- rhombohedral AcSBr (space group R-3m, #166): r2SCAN volume 32 Å3/atom
- Ca3Mn2Si3O12 (space group C2/c): HSE06 calculated direct band gap 3.04 eV, calculated density 3.83 g cm⁻³, energy relative to the most stable decomposition products 17 meV atom⁻¹